Pb2AlNbO6 [P4/mmm] by MACE-MPA-0 (machine-learned potential) → atomic volume 12.8 Å³/atom
CuAuCdGeS3Te [P1] by HSEsol → computed band gap 0.85 eV
HgMg3TeSe3 [R3m] by GGA-PBEsol → B_0 45 GPa
LiPbBi [P4/nmm] by GGA-PBEsol → B_0 39 GPa
Ni2ZrGe2 [I4/mmm] by GGA-PBEsol (remark: without LO-TO splitting) → maximum zone-center phonon frequency (no LO-TO splitting) 303 cm⁻¹
Heusler ScPd2In [Fm-3m] by GGA-PBEsol → average DOS within approximately ±0.2 eV of the Fermi level 0.495 states/eV per atom, mean magnitude of the group velocity on the Fermi surface 6.442 10⁵ m/s, direction-averaged ω_p 5.759 eV, direction-averaged ρλ 9.896 10⁻¹⁶ Ω m²
VAu [Pmma] by PET-MAD-S 1.6 (machine-learned potential) → frequency of the lowest Γ-point optical mode (negative values denote imaginary frequencies) 75.96 cm⁻¹
La3As2Bi [P-3m1] by GGA-PBEsol → atomic volume 30.6 Å³/atom